Computed values

- KAuSe (space group Cmcm), Au on K's site, in the growth that favours it most: r²SCAN+rVV10 with HSE06 band edges formation energy with Fermi level at valence band top (charge 0) 0.42 eV, formation energy with Fermi level at valence band top (charge -1) 2.96 eV, formation energy with Fermi level at valence band top (charge -2) 4.79 eV
- Sb2SnTe4(10-110) slab (space group R-3m, #166), terminated by Te over Sb: r²SCAN+rVV10 tensile surface stress averaged over directions 0.0 N/m
- KZC (K2ZnCl4) (space group Pna2_1, #33), (010) slab, terminated by K over 2 Cl, from the bulk band edges: HSE ionization energy 7.25 eV
- PrMgPt intermetallic (space group P-62m, #189), (11-20) slab, terminated by 2 Mg over 3 Pt: r²SCAN work function 3.38 eV
- FeNi3 intermetallic (space group I4/mmm, #139), dilute Sb solute: r²SCAN (remark: it replaces Fe; with a chemical potential of -0.24 eV for the replaced atom) heat of solution from its element 0.29 eV
- GaMg2N4Sb (space group Pmn2_1, #31), point defect Vac_Mg: r²SCAN with HSE06 band edges (remark: further charges may be stable) unpaired electrons (charge +2) 0.00, unpaired electrons (charge -1) 1, unpaired electrons (charge -2) 0.00
- α-aluminium oxide, Zn_Al–Zr_Al: r²SCAN binding energy (positive if they attract) (Zn_Al(+1) + Zr_Al(+1) → Zn_Al–Zr_Al(+2)) -0.27 eV, binding energy (positive if they attract) (Zn_Al(0) + Zr_Al(+1) → Zn_Al–Zr_Al(+1)) 0.14 eV, binding energy (positive if they attract) (Zn_Al(-1) + Zr_Al(+1) → Zn_Al–Zr_Al(0)) 0.71 eV, binding energy (positive if they attract) (Zn_Al(-1) + Zr_Al(0) → Zn_Al–Zr_Al(-1)) 0.25 eV
- yttrium palladium phosphide (Y3Pd20P6) (space group Fm-3m, #225), (111) slab, terminated by 3 Pd over 3 Pd and 3 P: r²SCAN work function 4.72 eV
- YbPd2Ge2 (space group I4/mmm), (103) surface, ending in Pd over Ge: r²SCAN outer atoms move out from slab middle (Pd) -0.38 Å
- hafnium zirconate (HfZrO4) (space group Pc, #7), Al_Hf–Ta_Hf, an ordered alloy: HSE binding energy (positive if they attract) (Al_Hf(0) + Ta_Hf(+1) → Al_Hf–Ta_Hf(+1)) 0.25 eV, binding energy (positive if they attract) (Al_Hf(-1) + Ta_Hf(+1) → Al_Hf–Ta_Hf(0)) 0.39 eV, binding energy (positive if they attract) (Al_Hf(-1) + Ta_Hf(0) → Al_Hf–Ta_Hf(-1)) 0.09 eV, binding energy (positive if they attract) (Al_Hf(-1) + Ta_Hf(-1) → Al_Hf–Ta_Hf(-2)) -0.03 eV
- zinc chromium nitride (ZnCrN2) (space group Pna2_1, #33), (100) slab, terminated by ZnCrN2 over ZnCrN2: r²SCAN surface energy 1.35 J/m2
- skutterudite Ge3Ir2S3, point defect P_S, site 18f at 0.05 0.6 0.1, in the growth that favours it most: r²SCAN with HSE06 band edges formation energy with Fermi level in mid gap -0.24 eV